crystal & case & method & remark & transition state energy with respect to the isolated reactants [eV] & reverse activation energy from the adsorbed products [eV] & overall energy barrier including desorption (largest rise from any state to a later one) [eV] \\
\hline
hydroxylated α-cristobalite SiO2(101) with 4.9 single silanols per nm² & reaction O-AlMe2* + H2O + H2O → O-AlMe(OH)* + CH4 + H2O (co-reactant's ligand exchange; following O-H* + AlMe3 → O-AlMe2* + CH4; the grafted Al is bonded to one O and one OH of the surface), 1.63 nm² slab cell & HSE06-D3(BJ)//r2SCAN+rVV10 & r2SCAN+rVV10 missed its lab check on barriers & -0.77 & 1.37 & 0.62 \\